DFT results

Task: estimate the HSE06@PBE result for rhombohedral NaYAsBr(11-20) surface (R3m, #160) (8.2 Å slab).
Answer: theoretical direct band gap 2.357 eV

Task: estimate the PBEsol result for the (110) surface of Hf (Fm-3m) (4.7 Å film).
Answer: mean nearest-neighbour distance 2.943 Å, vertical distance between the film's topmost and bottommost nuclei 2.880 Å and shortest interatomic distance d_min 2.880 Å

Task: estimate the PBE result for Ge substituting for Al (Ge(Al)) in tetragonal Co-Ag-Al compound CoAgAl2 (P4/mmm, #123) (ε_biaxial = -2.4%, strain plane (001) in the ordered-cell basis, Ge doping level 25%).
Answer: N(E) within ~0.4 eV of E_F 0.453 states/eV per atom, spin polarisation of the electronic states near the Fermi level 0.81 %, net spin magnetization integrated over the cell 1.122 Bohr magnetons and max. atomic spin moment m_s 0.546 Bohr magnetons

Task: estimate the PBE result for Al substituting for Pb (Al(Pb)) in trigonal silver lead oxide (Ag5Pb2O6) (P-31m, #162) (16.7% Al-doped).
Answer: N(E) within ~0.4 eV of E_F 0.098 states/eV per atom

Task: estimate the GFN1-xTB (tight binding) result for triclinic In2Ga4Al6As3P9 (P1, #1).
Answer: volume 22.5 A^3/atom

Task: estimate the PBE result for rhombohedral ordered Sn0.25Si0.25Ge0.5(11-20) surface (R3m, #160) (H-capped slab of thickness 8.4 Å).
Answer: electron affinity 3.63 eV

Task: estimate the rSCAN result for tetragonal lithium zinc cadmium arsenide (Li2ZnCdAs2) (P-4m2, #115) (remark: doubtful: it includes the strain energy of another functional's geometry).
Answer: energy relative to the composition-weighted average of LiCdAs and LiZnAs in their F-43m forms 9.188 meV per atom

Q: What does PBE+D3(BJ) give for rhombohedral CdSnSbBi(11-20) surface (R3m, #160) (7.0 Å slab)?
A: The theoretical bandgap is 0.00 eV.

Q: What does PBEsol give for monoclinic Nb-Mo compound Nb3Mo4(110) surface (C2/m, #12) (8.7 Å slab)?
A: The N(E) within ~0.2 eV of E_F is 0.801 states/eV per atom.

Task: estimate the PBEsol result for Bi substituting for Mg in MgCdTe2 (P-4m2) (1 in 8) (remark: doubtful).
Answer: net spin magnetization integrated over the cell 0.913 Bohr magnetons

Task: estimate the PBEsol result for a 2D sheet of ordered W0.5Mo0.5S2.
Answer: electron affinity 4.01 eV

Q: What does AM05 give for Ti substituting for Hf in Hf4Co7Ge6 (Im-3m) (25% Ti)?
A: The N(E) within ~0.4 eV of E_F is 0.504 states/eV per atom.

Task: estimate the PET-OMat-S (machine-learned potential) result for hexagonal Sr-Mg compound Sr7Mg (P-6m2, #187).
Answer: polycrystalline shear wave velocity 1.339 km s⁻¹ and Debye temperature from elastic constants 121.3 K

Q: What does optB88-vdW give for Heusler TiRu2Al(110) surface (Fm-3m, #225) (8.5 Å slab)?
A: The workfunction is 4.53 eV.

Task: estimate the PET-OMAD-S (machine-learned potential) result for a neutral Cd-on-Zn antisite (next to 4 S) in CdZn2S2Se (Imm2) (30-atom cell, from the pure elements).
Answer: formation enthalpy 0.37 eV

Q: What does PBE give for Pt2Mo-type MoNi2(001) surface (11.4 Å slab)?
A: The N(E) within ~0.2 eV of E_F is 1.050 states/eV per atom.